formula & system & functional & remark & ¹⁷⁷Hf Fermi contact hyperfine interaction [MHz] & dipolar ¹⁷⁷Hf hyperfine coupling constant T (A∥ = a_iso + 2T) [MHz] \\
\hline
monoclinic hafnium oxide & F-on-O substitution paired with a Sc-on-Hf substitution (F_O–Sc_Hf), charge -1, spin 1/2, on the O site with 3 Hf at a mean 2.08 Å, about C1 symmetry, nucleus: Hf with 7 O at 2.04 to 2.24 Å, 3.54 Å from the atom with the most spin & HSE06 & hardly checked against measurements for such a metal; the orbital term is left out, and may be large; the isotropic part lacks core polarization & 11.8 & -0.35 \\